CaSnS3 [#62] by PBEsol (remark: without LO-TO splitting) → ω_max(Γ) 322 cm^-1
NiCo [#70] by PBEsol (remark: doubtful: it relaxed to a cell whose proportions differ from the given one's by over 8%) → magnetic moment 1.1 Bohr magnetons per atom [experiment: NiCo (Fm-3m): saturation moment per atom 1.2 μB (extrapolated to 0 K and infinite field, magnetic induction)]
chalcopyrite CdSiAs2 [#122] by PET-OMAD-S (machine-learned potential) → mean atomic volume 24 Å³/atom
Hf2NbV5S12 [#1], +2.4% isotropic strain within the (001) plane by DD-r²SCANH+SOC → calculated minimum direct band gap 1.223 eV